Calculated properties

Q: What does rev-vdW-DF2//r²SCAN+rVV10 give for the reaction [C5H8N]* + Ru(EtCp)2 → EtCp* + [C5H8N]Ru(EtCp)* (Ru(EtCp)2 = bis(ethylcyclopentadienyl)ruthenium) at a full inhibitor layer of pentanenitrile (bound by BuCN → C5H8N* + ½ H2; 2.5 per nm²) on clean Ru(0001) surface (1.57 nm² cell) (remark: not checked against measurements; from a constrained structure, not a true saddle)?
A: The transition-state energy (relative to the separated reactants) is 3.56 eV and the activation barrier (from the adsorbed state) is 4.33 eV.